When a surface Cu atom (bonded to 8 Cu, and to Mo of the adsorbate; level with the adsorbate-free surface's top heavy atom) beside reacted MoO2Cl2 (split into ClMoO2 (on Cu) and Cl (on Cu)) on pristine copper (100) substrate (surface concentration Γ = 0.99 nm⁻²) is calculated with PBEsol ΔSCF on r2SCAN+rVV10 geometries (remark: its lab check passed, but had no case like this; other products may be lower), the core-level Cu 2p3/2 binding energy (from the Fermi level, calibrated to one measured line) is 932.89 eV and the core-level Cu 2p3/2 binding-energy shift (relative to the substrate's own line) is 0.08 eV.